a-As0.4Se0.38Ge0.22
functional: r2SCAN+rVV10
remark: a learned potential made the glass
ρ: 4.532 g cm⁻³
E: 23.3 GPa
mean coordination number: 2.85
average bond distance: 2.443 Å
formation energy per atom (E_form): -0.0465 eV atom⁻¹

a-Zr0.33Hf0.26Al0.23Ta0.18O1.97
functional: r2SCAN with HSE06's shift
remark: a learned potential made the glass
theoretical optical gap E_opt from Tauc extrapolation: 4.98 eV
n at 633 nm: 2.064

amorphous Fe0.52Co0.24Zr0.19B0.05 alloy
functional: r2SCAN meta-GGA
remark: a learned potential made the glass
ρ: 7.565 g cm⁻³
mean coordination number: 12.2
average bond distance: 2.662 Å
formation energy per atom (E_form): 0.00783 eV atom⁻¹

a-InGaOx (In:Ga = 67:33)
functional: r2SCAN meta-GGA
remark: a learned potential made the glass
static relative permittivity: 14.9